- H-covered Si(001)-2×1, reaction SiHCl3(g) + H* → SiHCl2* + HCl(g) (exchange with a surface group; the two bonds swap partners) at a surface Si atom, 2.36 nm² cell: transition-state theory on ωB97M-V//r2SCAN+rVV10 (remark: not checked against measurements) log10 of the rate constant of crossing the barrier in s⁻¹ (from the adsorbed state, 800 °C) 3.0, log10 of the rate constant of crossing the barrier in s⁻¹ (from the adsorbed state, 1000 °C) 4.5